Calculated properties

[DFT-r2SCAN] rhombohedral InAl3As2Sb2 (R3m), neutral point defect Sb_Al (next to 1 As and 3 Sb), 32-atom cell: avg. 1NN radial relaxation around the defect (+ outward, − inward) = 0.244 angstrom, maximum change in position of a host atom = 0.257 angstrom
[rMS-RPBEl] orthorhombic FeAl (iron monoaluminide) (Imma): net magnetization = 1.01 μB/atom
[DFT-PBEsol] IrNi3B2 (C2/m), (001) surface, 12.0 Å film: vacuum work function = 4.75 eV
[PET-OMAD-S+D3(BJ) (machine-learned potential)] rhombohedral InAl4As4Sb (R3m): lowest q = 0 optical phonon frequency ν_opt (minus sign if imaginary) = 34.55 cm⁻¹
[optPBE-vdW] tetragonal Pb3Sn2SSe4 (I4/mmm), (100) surface plane, 8.5 Å film: ionization potential (IP) = 4.66 eV
[BEEF-vdW] CoNiZn2 (Fm-3m), (110) surface, 8.0 Å film: calculated band gap Eg = 0.00 eV
[vdW-DF3-opt1] Ba4AsBr5 (Immm), (100) surface, 4.9 Å film (remark: doubtful: it includes the strain energy of another functional's geometry): surface energy σ = 0.41 J/m²
[PET-OMat-S (machine-learned potential)] rhombohedral AuSn2Sb (R-3m), neutral point defect Au_Sn, 28-atom cell, from the pure elements: formation energy E_f = 0.32 eV
[DFT-r2SCAN] tetragonal Zr2PtNi2 (P4/mbm), (100) surface plane, 10.3 Å film: average distance from each atom to its closest neighbor = 2.534 angstrom, distance between the top and bottom atomic planes of the slab = 8.832 angstrom, smallest interatomic separation = 2.401 angstrom
[OFR2] Ag2V2TiS6 (C2/m), (110) surface, 9.5 Å film: vacuum work function = 5.05 eV
[PET-MAD-S 1.6+D3(BJ) (machine-learned potential)] tetragonal RbPb2Br5 (I4/mcm), neutral point defect V_Rb, 32-atom cell, from the pure elements: formation energy E_f = 4.26 eV
[mBEEF] tetragonal NbNi2 (I4/mmm), neutral point defect V_Ni, 27-atom cell, Ni-rich (remark: doubtful: it includes the strain energy of another functional's geometry): formation energy E_f = 1.85 eV